First-principles data

Formula  Space group  System  Method  Average DOS within approximately ±0.4 eV of the Fermi level [states/eV per atom]
PdAu9Ag2  P4/mmm  Zn substituting for Au (site 3 of 4), 1 in 36  PBEsol  0.291